Calculations on La6Ni2Au [Immm] with r2SCAN yield a heat of formation of -0.34 eV atom⁻¹.
Calculations on K3PbIn3Br8 [No. 166] with r2SCAN+rVV10 yield a heat of formation of -1.25 eV atom⁻¹.